Sc3SnB [Pm-3m] | phonons alone in r2SCAN, at 300 K | r2SCAN electron mean free path at room temperature: 12.6 nm
Ba3Ge2C6H3 [P3m1] | phonons alone in r2SCAN, at 300 K | r2SCAN electron mean free path at room temperature: 25.4 nm
Pd3HgTlPb [#187] | phonons alone in r2SCAN, at 300 K | r2SCAN electron mean free path at room temperature: 8.2 nm
PtAuPbBi [#156] | phonons alone in r2SCAN, at 300 K | r2SCAN electron mean free path at room temperature: 7.3 nm
Heusler Ni2HfAl [Fm-3m] | phonons alone in r2SCAN, at 300 K | r2SCAN electron mean free path at room temperature: 3.1 nm
Zr2Al3 [#43] | phonons alone in r2SCAN, at 300 K | r2SCAN electron mean free path at room temperature: 6.0 nm
NaLaPd4 [F-43m] | phonons alone in r2SCAN, at 300 K | r2SCAN electron mean free path at room temperature: 5.5 nm
ReAl [#129] | phonons alone in r2SCAN, at 300 K | r2SCAN electron mean free path at room temperature: 14.6 nm
SrMg2 Laves phase | phonons alone in r2SCAN, at 300 K | r2SCAN electron mean free path at room temperature: 10.4 nm
LiHf2Re [Fm-3m] | phonons alone in r2SCAN, at 300 K | r2SCAN electron mean free path at room temperature: 5.4 nm
Ba2Bi [#139] | phonons alone in r2SCAN, at 300 K | r2SCAN electron mean free path at room temperature: 6.4 nm
ThAsS [#129] | phonons alone in r2SCAN, at 300 K | r2SCAN electron mean free path at room temperature: 5.9 nm